DFT results

Formula  Space group  Functional  Result
HfZr2Ir2CuAl3  Amm2  r2SCAN  absorption cross section per unit volume of a small sphere in water from 400 to 700 nm 13 μm²/μm³; absorption cross section per unit volume of a small sphere in water from 700 to 1350 nm 3.6 μm²/μm³
La3CuGeS7  P63  r2SCAN  electron effective mass m* 1.00 m_0
HfFeCoB2  I-4m2  r2SCAN  principal component of the electric field gradient at the hafnium site -8.27 ×10²¹ V/m²; EFG asymmetry parameter η at the Hf site 0.00; magnitude of the Hf quadrupole coupling constant 674 MHz; highest zero-field quadrupole resonance frequency of the Hf nuclei 144 MHz; principal component of the electric field gradient at the iron site -1.71 ×10²¹ V/m²; EFG asymmetry parameter η at the Fe site 0.00
rubidium arsenate  Pnma  r2SCAN  mh* along b 7.4 m_0